Simulation summary

formula	space group	functional	E<sub>f</sub> [eV per atom]
Co<sub>4</sub>Zr<sub>5</sub>Sc<sub>3</sub>Si<sub>8</sub>	No. 25	r²SCAN	-0.8
Zr3Pt	I-42m	r²SCAN	-0.6
In<sub>2</sub>TlF<sub>7</sub>	No. 65	HSE06	-2.5
ZrCs<sub>2</sub>Te<sub>2</sub>S	No. 63	PBE	-1.2
cadmium pyrosulfate	No. 4	r2SCANh	-1.4
Ga<sub>2</sub>Mg<sub>4</sub>Y<sub>2</sub>Si	No. 6	r²SCAN	-0.4
spinel Ti<sub>2</sub>MnO<sub>4</sub>	-	PBE	-2.5
V<sub>2</sub>Cs<sub>7</sub>F<sub>11</sub>	No. 139	r2SCAN+U	-3.0